Task: estimate the DFT (PBE) result for Sr2MnCoO6 (P4/mmm) (+5.4% shear strain between [100] and [001]).
Answer: magnetic moment 0.55 μB per atom

Q: What does DFT (LDA) give for NaAsTe2 (P4/mbm)?
A: The average DOS within approximately ±0.2 eV of the Fermi level is 0.777 states/eV per atom.